When perovskite BiScO3 (stress-free, space group R3c, pseudocubic axes a ≤ b ≤ c) is calculated with DFT-LDA (remark: not checked against measurements), the mean polar displacement Δ_Sc along a is 0.155 Å, the average Sc polar off-centering along b is 0.155 Å and the avg. Sc polar shift ∥ c is 0.155 Å.